[r²SCAN] V_O with added H near the a-Al2O3/a-SiO2 interface, z = 0.6 Å into amorphous Al2O3, with z = 0 at interface 1 (remark: one site in one model; a metastable level in HSE06; the passivant doesn't stay bonded at the defect; includes a wider rearrangement of the stack; an unsure charge correction; its depth differs with its charge; the same calculation in HSE06 missed its lab check): thermodynamic charge-state transition energy (+3/+2) measured from the valence band top of amorphous Al2O3 = 3.26 eV